Calculated properties

Crystal & Space group & System & Theory & Remark & Result \\
\hline
polar orthorhombic (Pca21) HfO$_2$ with Te on 12.5% of the cation sites & - & stress-free, one quasi-random Hf28Te4O64 cell, uniform polarization reversal through the tetragonal structure & r2SCAN+rVV10 & the tetragonal structure is distorted & average anion displacement relative to the cations 0.528 Å; path-averaged effective charge of an anion -1.74 e \\
aqueous cleavage of the Si-H bond of Si(NH2)3-H (a cluster model of hydrogen-rich nitride or polysilazane) by water & - & 3 further explicit waters, in pure water, associative path & r2SCAN-D4/SMD//B3LYP-D4 & this method missed its lab check; probably overstates the barrier, as another protonated group would leave first & Gibbs free energy barrier at 25 °C (largest rise from the reactants or any preceding minimum, including off-path minima) 89.5 kJ/mol; per-bond log10 TST rate (rate in s⁻¹) in water alone at T = 25 °C -2.9 \\
gaseous FeO & - & name: iron monoxide & binary-encounter-Bethe (BEB) theory on Hartree-Fock orbitals with an ωB97M-V threshold & not checked against measurements; its ionization threshold is unsure; Hartree-Fock's electronic state may differ from DFT's & total EI cross section (10 eV) 0.191 Å²; total EI cross section (12 eV) 0.467 Å²; total EI cross section (15 eV) 1.01 Å²; total EI cross section (20 eV) 1.91 Å²; total EI cross section (30 eV) 3.16 Å²; total EI cross section (50 eV) 4.23 Å² \\
oxygen transfer from adsorbed MoOI$_3$ to the Si-terminated (10$\bar{1}$1) surface of hexagonal MoSi$_2$ to form adsorbed MoI$_3$ & - & - & harmonic transition-state theory on rev-vdW-DF2 & this method missed its lab check on barriers; the surface itself rearranges; the saddle has no imaginary mode on a rigid slab & log10 of the forward rate constant in s⁻¹ at 200 °C 5.6; log10 of the forward rate constant in s⁻¹ at 300 °C 6.8; log10 of the forward rate constant in s⁻¹ at 400 °C 7.7; log10 of the reverse rate constant in s⁻¹ at 300 °C, per site at unit coverages 5.8 \\
interstitial H in amorphous In-Ga-Zn-O with an In:Ga:Zn atomic ratio of 1:3:6 & - & 154-atom sample no. 1 & HISS + transition-state theory with r2SCAN prefactors & a learned potential made the glass; the activation energy is too high, to judge by measurements & E$_a$ from an Arrhenius fit of the defect diffusivity over 100–400 °C, charge state +1 1.22 eV; log10 D$_0$ (cm²/s), q = +1, 100–400 °C -1.6 \\
substitutional O at the Co site 0.1 Å below the Co/Si-terminated CoSi(100) surface & - & O relaxes off the site & BEEF-vdW on rescaled rev-vdW-DF2 geometries & the same calculation in rev-vdW-DF2 missed its lab check on pure metals; the clean slab may be magnetic & substitution energy with O referenced to gas-phase H$_2$O minus H$_2$ and Co to ferromagnetic bulk Co 0.01 eV \\
single gas-phase pair of neutral Cr and Cs atoms & - & lowest electronic state found, positive if the Cs end is positive & scalar-relativistic r2SCAN & - & permanent dipole moment (PDM) at R = 0.3 Å 0.78 D; permanent dipole moment (PDM) at R = 0.35 Å 0.17 D; permanent dipole moment (PDM) at R = 0.4 Å -2.56 D; permanent dipole moment (PDM) at R = 0.45 Å -2.07 D; permanent dipole moment (PDM) at R = 0.5 Å -2.18 D; permanent dipole moment (PDM) at R = 0.6 Å -2.62 D \\
amorphous In-Ga oxide (In:Ga = 1:2) & - & Ga atom (bonded to 4 O; to 5 O without the defect; 2.31 Å from the defect) at an O vacancy holding two H (charge 0; as two H on metals; the missing O was bonded to 4 Ga; nearest metals Ga at 1.6 Å, Ga at 2.1 Å, Ga at 2.3 Å, Ga at 2.3 Å and Ga at 3.2 Å) & LAK on r2SCAN geometries & such values missed their lab check; a learned potential made the glass & ⁷¹Ga QCC (C_Q) 17.5 MHz \\
single gas-phase pair of neutral N and As atoms & - & lowest electronic state found, head-on collision, by centre-of-mass energy & scalar-relativistic CCSD(T) & not checked against measurements & r$_{min}$ at 1000 eV 0.3884 Å; r$_{min}$ at 3000 eV 0.2432 Å \\
IrO2 & P42/mnm & - & HSE06 & not checked against measurements; this method has a lower state, which isn't used & resistivity–mean free path product for transport along a, constant-λ approximation 10.5 ×10⁻¹⁶ Ω m²; ρ₀λ product along c (constant mean free path approximation) 17.7 ×10⁻¹⁶ Ω m²; directionally averaged resistivity–mean free path product, constant-λ approximation 12.1 ×10⁻¹⁶ Ω m² \\
AlN(0001) with 3/4 ML NH$_2$ and 1/4 ML NH$_3$ on the top-layer Al atoms & - & reaction N-H* + Mo(NtBu)2(NMe2)2 → N-Mo(NtBu)(NHtBu)(NMe2)2* (Mo(NtBu)2(NMe2)2 = bis(tert-butylimido)bis(dimethylamido)molybdenum), 1.00 nm² cell, gas at 10 Pa & transition-state theory on optB88-vdW//r2SCAN+rVV10 & r2SCAN+rVV10 missed its lab check on sticking probabilities; a lower path may exist; crowded by its periodic images; the polar slab has an unscreened field; the product can fall back, so it assumes a further step that takes 1 s; the saddle may be that of another motion; with estimated vibrations & lg(r$_{net}$ / s⁻¹) per site, competing pathways excluded, T = 150 °C -23.4; lg(r$_{net}$ / s⁻¹) per site, competing pathways excluded, T = 250 °C -22.6; lg(r$_{net}$ / s⁻¹) per site, competing pathways excluded, T = 350 °C -22.0; lg(r$_{net}$ / s⁻¹) per site, competing pathways excluded, T = 450 °C -21.6 \\
the gas-phase dissociative ionization e⁻ + TaCl5(NH3) → TaCl5 + NH3⁺ + 2 e⁻ & - & - & B2GP-PLYP-D3(BJ)//ωB97X-D3(BJ) & not checked against measurements & thermochemical onset at 0 K 11.28 eV \\